Computed values

4H-SiC(1-100) with an overlayer of SiO2, C dangling bond (backed by three Si) (charge -1; 0.2 Å into the 4H-SiC from the interface; nearest its centre are C at 0.0 Å, Si at 1.8 Å and Si at 1.8 Å) in a stack; PBEsol on HSE06 geometries (remark: atoms' shifts narrowly missed their lab check; one small model of the interface); initial-state C 1s BE with the defect minus that without it, for one atom 0.0 Å from the defect center -1.85 eV; defect-induced Si 2p BE shift without final-state effects (one atom 1.8 Å from the defect center, lower signed value of the 2 site types there) -1.02 eV; initial-state ΔBE(Si 2p) due to the defect (avg. of 2 atoms, higher ΔBE of 2 site types 1.8 Å from defect center) -0.92 eV; initial-state O 1s BE with the defect minus that without it, for one atom 2.9 Å from the defect center -0.76 eV; defect-induced C 1s BE shift without final-state effects (one atom 3.0 Å from the defect center, lower signed value of the 2 site types there) -0.67 eV; initial-state C 1s core-electron binding energy shift (ΔCEBE) induced by the defect on one atom lying 3.0 Å from its centre, the higher in value of 2 classes at that radius -0.60 eV